Simulation summary

r²SCAN+D3(BJ) gives O1-NiO2 (+4.5% shear deformation between [11-20] and [0001]) a strain energy of 0.641 meV atom⁻¹ and a shear stress component of 0.464 GPa.

DFT-r2SCAN gives ordered Hg0.5Zn0.5Te (P-4m2) (ε_biax = +3% in the (001) plane) a strain energy of 8.237 meV atom⁻¹ and an average in-plane stress (tensile positive) of 1.396 GPa.

PET-MAD-S 1.6 (machine-learned potential) predicts that 2H-ZnS (uniaxial strain ε = +2.4% along [11-20]) has a strain energy of 3.079 meV atom⁻¹ and a uniaxial normal stress (compression negative) of 2.114 GPa.

DFT-r2SCAN predicts that CdBeSeTe (Pmm2) (uniaxial strain ε = +1% along [001]) has a strain energy of 0.396 meV atom⁻¹ and a uniaxial normal stress (compression negative) of 0.540 GPa.

DFT-r2SCAN predicts that rutile SnO2 (ε_biax = -2% in the (110) plane) has a strain energy of 18.46 meV atom⁻¹ and an average in-plane stress (tensile positive) of -12.21 GPa.

PET-MAD-S 1.6+D3(BJ) (machine-learned potential) gives CuKH2 (C2/m) (+3% axial strain along [001] at fixed cross-section) a strain energy of 1.960 meV atom⁻¹ and a uniaxial normal stress (compression negative) of 1.325 GPa.

DFT-r2SCAN predicts that B2NP (P3m1) (ε_biax = +1% in the (10-10) plane) has a strain energy of 3.033 meV atom⁻¹ and an average in-plane stress (tensile positive) of 5.743 GPa.

DFT-PBEsol predicts that Ru2Ge3 (P-4c2) (ε_biax = +1.5% in the (001) plane) has a strain energy of 6.954 meV atom⁻¹ and an average in-plane stress (tensile positive) of 4.843 GPa.

AM05 predicts that zinc-blende BeSe ((111)-plane biaxial strain: +2.4%, cell clamped out of plane) has a strain energy of 11.54 meV atom⁻¹ and an average in-plane stress (tensile positive) of 4.295 GPa.

MACE-MPA-0+D3(BJ) (machine-learned potential) predicts that YSeI (Pmmn) (ε_biax = -1% in the (001) plane) has a strain energy of 1.544 meV atom⁻¹ and an average in-plane stress (tensile positive) of -0.719 GPa.

Stillinger-Weber (force field) gives wurtzite CdS (P63mc) (uniaxial strain ε = +1% along [1-100]) a strain energy of 0.807 meV atom⁻¹ and a uniaxial normal stress (compression negative) of 1.039 GPa.

DFT-PBEsol gives InN (+3% shear deformation between [1-100] and [0001]) a strain energy of 2.040 meV atom⁻¹ and a shear stress component of 1.418 GPa.

DFT-r2SCAN gives ScCsGeBr6 (P312) (+4.5% shear deformation between [11-20] and [0001]) a strain energy of 1.170 meV atom⁻¹ and a shear stress component of 0.200 GPa.

PBEsol+D3(BJ) predicts that Li2TeIBr5 (Cm) (+2% uniaxial strain along [100], other dimensions held) has a strain energy of 1.338 meV atom⁻¹ and a uniaxial normal stress (compression negative) of 0.860 GPa.

Tersoff (force field) gives 3C-SiC (F-43m) (+1.5% shear deformation between [110] and [001]) a strain energy of 1.513 meV atom⁻¹ and a shear stress component of 3.296 GPa.

PET-OMat-S (machine-learned potential) predicts that Pt3RhCu2Al6 (I4mm) (-1% biaxial strain in the (001) plane) has a strain energy of 1.137 meV atom⁻¹ and an average in-plane stress (tensile positive) of -1.244 GPa.